Computed values

Formula; Symmetry; System; Functional; Remark; Result
YScCu₂O₄ (yttrium scandium copper oxide); P3̄m1; (112̄0) slab, 8.4 Å thick film; optPBE-vdW; -; conduction band minimum below the vacuum level 2.3 eV
Nb-Sn-Pb compound Nb₆SnPb; Pm3̄; -; r2SCAN; -; "ρ 9.707 g/cm^3; average nearest-neighbor distance ⟨d_NN⟩ 2.702 Å; lattice parameter a 5.326 Å; average distance from Sn to its 12 nearest neighbors 2.966 Å; average distance from Pb to its 12 nearest neighbors 2.990 Å"
Tl2ZrSe3; P21/m; -; PET-OMAD-S (machine-learned potential); -; bulk elastic modulus 30 GPa
InCr₃VTe₈ (indium chromium vanadium telluride); R3m; neutral tellurium monovacancy (next to 2 Cr, 1 In and 1 V), 26-atom supercell, elemental reference states; PBEsol; -; E_form 1.5 eV
Mg-V-Rh compound Mg₃VRh₄; P4/mmm; neutral vanadium monovacancy, cell size N_atoms = 32; PBEsol; -; "electronic density of states near the Fermi level (within about 0.4 eV) 0.621 states/eV per atom; total spin magnetic moment of the cell 0.000 μ_B; largest atomic spin magnetic moment 0.000 μ_B"
SrTiSn3; P63/mmc; V substituting for Ti, 1 in 6; HSE06; -; energy of substitution 0.5 eV
Y2In3Al3N8; P-4; -; vdW-DF-C09; -; "computed widest gap in the density of states around E_F 1.202 eV; computed HOMO-LUMO energy gap ΔE_HL 1.202 eV"
Sn2Si3Ge; P21; -; MACE-MPA-0 (machine-learned potential); doubtful: the cell and its end members may not have kept one structure; ΔH_mix relative to SiGe (P21) and SnSi (P21) 13.43 meV/atom
ordered HgSe₀.₂Te₀.₈; Cm; (010) slab, 9.1 Å thick film; HSE06; doubtful: the cells may differ in a second way, such as a distortion that only some of them made, so their differences needn't come from the stated change; computed band-gap energy 1.3 eV
Hf2Zr2Zn2In5; Pm; -; SOGGA11; -; atomic volume 22 Å^3/atom
GeBi₂Sb₂Te₇; P3̄m1; bromine dopant on a tellurium site (next to 3 Sb), sublattice concentration 1/21; rev-vdW-DF2; -; "computed widest gap in the density of states around E_F 0.268 eV; computed HOMO-LUMO energy gap ΔE_HL 0.000 eV"
Zr3NbCu2; P4/mmm; (110) surface, 9.3 Å film; PET-MAD-S 1.6 (machine-learned potential); -; surface formation energy 1.8 J/m²
B11 TiAu; P4/nmm; Re substituting for Ti, 1 in 16; LDA; -; electronic density of states near the Fermi level (within about 0.4 eV) 0.665 states/eV per atom
Fr₂LiInCl₆ (francium lithium indium chloride); Fm3̄m; -; r2SCAN; -; lattice parameter a 10.44 Å
Mg-Ga compound MgGa; P6̄m2; (112̄0) slab, 7.9 Å thick film; HSE06; -; workfunction 3.1 eV
Y5AuTe4; I4/m; (001) surface, 12.1 Å film; PBEsol; -; computed band-gap energy 0.0 eV
Sr-Au-Ag-Zn compound Sr₂Au₄AgZn₃; C222; nickel dopant on a zinc site (5-fold site), sublattice concentration 1/9; r2SCAN; -; "lattice parameter a 6.390 Å; b-axis length 6.397 Å; cell parameter along the c axis 10.54 Å; average of the 5 shortest interatomic distances from the doping site 2.555 Å; ΔV/V (per-atom volumes) -1.218 %"
Ti-Nb-Ru-Al compound TiNb₂Ru₆Al₃; Immm; (001) slab, 6.5 Å thick film; PBEsol; doubtful; electronic density of states near the Fermi level (within about 0.2 eV) 0.683 states/eV per atom
Ta-Ir compound Ta₃Ir₅; Cmmm; neutral tantalum monovacancy (next to 8 Ir and 4 Ta), 32-atom host supercell, Ir-rich regime; BEEF-vdW; doubtful: it includes the strain energy of another functional's geometry; E_form 0.6 eV
Sc-Ga-Sn compound Sc₅Ga₂Sn; Fmmm; neutral scandium antisite on the gallium site, cell size N_atoms = 32; r²SCAN+SOC; -; electronic density of states near the Fermi level (within about 0.4 eV) 1.013 states/eV per atom
BaIn₂O₄ (barium indium oxide); I4₁/amd; nitrogen dopant on an oxygen site, sublattice concentration 1/16; r2SCAN; -; "total spin magnetic moment of the cell 0.999 μ_B; largest atomic spin magnetic moment 0.582 μ_B"
Mg-Ti-Ni compound MgTiNi₄; F4̄3m; gold dopant on a nickel site, sublattice concentration 1/16; PBEsol; -; energy of substitution 0.5 eV
Zn3Al2Se6; R3; In substituting for Zn, 16.7% In; r²SCAN+D4; -; "total spin magnetic moment of the cell 0.969 μ_B; largest atomic spin magnetic moment 0.229 μ_B"
Au-Sn compound AuSn; Pnma; (110) slab, 9.9 Å thick film; HSE06; doubtful: it includes the strain energy of another functional's geometry; surface formation energy 0.5 J/m²
Ca-Ga compound Ca₃Ga₅; P2₁/m; neutral hydrogen interstitial, cell size N_atoms = 32; r2SCAN; -; maximum displacement of a host atom from its unrelaxed position 0.172 Å
Ca-Mg-Ag-Ga compound CaMgAgGa; F4̄3m; -; PBEsol; -; atomic volume 21 Å^3/atom
HfZrCS; P3̄m1; neutral carbon self-interstitial, cell size N_atoms = 32; PBEsol; -; electronic density of states near the Fermi level (within about 0.4 eV) 0.248 states/eV per atom
Hf₂TiSSe₅; Cm; bromine dopant on a selenium site (site 5 of 5), sublattice concentration 1/15; r²SCAN+D3(BJ); -; energy of substitution -0.5 eV
V₂GaC (vanadium gallium carbide); P6₃/mmc; molybdenum dopant on a vanadium site, sublattice concentration 1/16; AM05; -; electronic density of states near the Fermi level (within about 0.4 eV) 0.580 states/eV per atom
Co₂FeSi (cobalt iron silicide); Fm3̄m; tin dopant on a silicon site, sublattice concentration 1/8; PBEsol; -; energy of substitution 1.9 eV
AlIn₃NPAs₂; Pmm2; -; PBEsol; -; E_f -0.2 eV/atom
ScHfAu4; P4/mmm; (110) surface, 7.5 Å film; r²SCAN+D3(BJ); -; surface formation energy 1.6 J/m²